Calculated properties

Ga₃Al₃P₂As₄ (P3m1), Sn_{Ga} (site 1 of 3), 1/9 substitution / PBEsol / energy of substitution: 1.42 eV
ordered In₀.₅Al₁.₅O₃ (R3), neutral V_{Al} (site 2 of 3), 40-atom host supercell, chemical potentials taken from the elemental phases / PBEsol / ΔEf: 12.02 eV
rock-salt LiCl (Fm-3m) / PBEsol / maximum zone-centre vibrational frequency of the computational cell: 247.4 cm⁻¹
SnPtSSe3 (Pm) / rev-vdW-DF2 / V/N: 22.8 Å^3/atom